Computed values

## reaction RuO(PhEt)* → Ru(PhEt)* + O* on Ru(10-15), PhEt: ethylbenzene
harmonic transition-state theory on r2SCAN+rVV10//rev-vdW-DF2 results
remark: the same calculation in rev-vdW-DF2 missed its lab check on barriers; the barrier may be too low, as DFT didn't follow the whole path
base-10 logarithm of the forward reaction rate constant in s⁻¹ at 200 °C: 11.2
base-10 logarithm of the forward reaction rate constant in s⁻¹ at 300 °C: 11.5
base-10 logarithm of the forward reaction rate constant in s⁻¹ at 400 °C: 11.7
log10 of the reverse rate constant in s⁻¹ at 300 °C, per site at unit coverages: 5.1